Task: estimate the LAK on r²SCAN geometries result for a Ga atom (bonded to 4 O; 3.87 Å from the defect) at an O vacancy holding one H (charge +1; as H on metal; the missing O was bonded to 1 In, 2 Ga and 1 Zn; nearest metals Ga at 1.8 Å, Zn at 2.1 Å, In at 2.3 Å, Ga at 2.3 Å and Ga at 3.4 Å) in amorphous InGaZnO4 (a-InGaZnO4) (remark: such values missed their lab check; a learned potential made the glass).
Answer: ⁷¹Ga quadrupole coupling constant (C_Q) 27.6 MHz